First-principles data

compound  symmetry  case  theory  remark  formation energy E$_{f}$ [eV]
V$_{2}$Fe$_{3}$Ge  P6$_{3}$/mmc, no. 194  neutral missing Fe atom (Va$_\text{Fe}$), 36-atom supercell, elemental reference states  BEEF-vdW  doubtful: it includes the strain energy of another functional's geometry  1.30
LiOH  P4/nmm  neutral O interstitial, 48-atom cell, from the pure elements  r2SCAN+D3(BJ)  -  1.21
Pt$_{4}$S$_{2}$Se$_{5}$Te  P3m1, no. 156  neutral missing S atom (v$_\text{S}$) (site 1 of 2), 36-atom supercell, elemental reference states  SevenNet-0 (machine-learned potential)  doubtful: it includes the strain energy of another functional's geometry  0.39
Co2Ga2Sn  P-3m1  neutral Co vacancy, 30-atom cell, from the pure elements  r²SCAN  doubtful: it includes the strain energy of another functional's geometry  -0.10
Y$_{6}$NiSn$_{2}$  P$\bar{6}$2m, no. 189  neutral Ni-on-Sn antisite (Ni$_\text{Sn}$), 27-atom supercell, elemental reference states  BLYP  doubtful: it includes the strain energy of another functional's geometry  0.51
La3CuAl3Si2  P31m  neutral Al vacancy, 27-atom cell, from the pure elements  HSE06  doubtful: it includes the strain energy of another functional's geometry  1.39
ZnGa$_{3}$Al$_{12}$  P4/mmm, no. 123  neutral missing Al atom (v$_\text{Al}$) (site 1 of 5), 32-atom supercell, elemental reference states  r²SCAN  doubtful  0.33
MgZr$_{2}$Pt$_{2}$  P4/mbm, no. 127  neutral missing Zr atom (v$_\text{Zr}$), 30-atom supercell, elemental reference states  MACE-MPA-0 (machine-learned potential)  -  3.19
Ga6NP5  P3m1  neutral Ga vacancy (site 2 of 6), 48-atom cell, from the pure elements  PET-OMat-S (machine-learned potential)  -  3.91
Mg3LaRh8  Cm  neutral Rh vacancy (site 2 of 4), 36-atom cell, from the pure elements  HSE06  doubtful: it includes the strain energy of another functional's geometry  1.40
ScPd$_{14}$Ag  P4/mmm, no. 123  neutral missing Pd atom (v$_\text{Pd}$) (site 2 of 5), 32-atom supercell, elemental reference states  PBEsol  -  1.17
PuB$_{2}$C  R$\bar{3}$m, no. 166  neutral C-on-B antisite (C$_\text{B}$), 24-atom supercell, elemental reference states  MACE-MPA-0 (machine-learned potential)  -  0.40
CsB$_{3}$H$_{8}$  Cmcm, no. 63  neutral missing H atom (v$_\text{H}$) (site 1 of 3), 72-atom supercell, elemental reference states  PBEsol  -  1.85
Zr$_{2}$Rh$_{3}$Si  R$\bar{3}$m, no. 166  neutral N interstitial (N$_\text{i}$), 24-atom supercell, elemental reference states  r²SCAN  -  -0.08
V2PdAgS4  P-3m1  neutral Pd-on-Ag antisite, 32-atom cell, from the pure elements  PBEsol  -  -0.27
Zn$_{8}$S$_{4}$Se$_{3}$Te  Pmm2, no. 25  neutral Se-on-S antisite (Se$_\text{S}$) (site 2 of 2), 32-atom supercell, elemental reference states  r²SCAN  -  0.25
InCu3Ga4O8  Pmm2  neutral In-on-Ga antisite (site 1 of 2), 32-atom cell, from the pure elements  PET-OMAD-S (machine-learned potential)  -  1.49
Mo12Ir2PtAl  Pmm2  neutral Ir-on-Mo antisite (next to 3 Ir, 10 Mo and 1 Pt), 32-atom cell, from the pure elements  vdW-DF2  doubtful: it includes the strain energy of another functional's geometry  -0.29
Zr$_{4}$AuGaN$_{2}$  P$\bar{6}$m2, no. 187  neutral missing Ga atom (v$_\text{Ga}$), 32-atom supercell, elemental reference states  HSE06  doubtful: it includes the strain energy of another functional's geometry  3.21
Mg3Ga  P-6m2  neutral Mg interstitial, 48-atom cell, Mg-rich  PBEsol  -  0.27
Y2PtNi3Si4  P-4m2  neutral Y vacancy, 30-atom cell, from the pure elements  HSE06  doubtful: it includes the strain energy of another functional's geometry  5.08
In$_{7}$GaSe$_{7}$S  Pm, no. 6  neutral missing In atom (v$_\text{In}$) (site 2 of 7), 32-atom supercell, elemental reference states  PET-MAD-S 1.6+D3(BJ) (machine-learned potential)  -  2.59
Ag$_{3}$Cu$_{2}$Al  P3m1, no. 156  neutral missing Cu atom (v$_\text{Cu}$) (site 1 of 2), 24-atom supercell, elemental reference states  PBEsol  doubtful  1.04
HfGe$_{4}$SiN$_{8}$  R3m, no. 160  neutral missing Ge atom (v$_\text{Ge}$) (6-fold site), 28-atom supercell, elemental reference states  PET-OMat-S (machine-learned potential)  -  5.78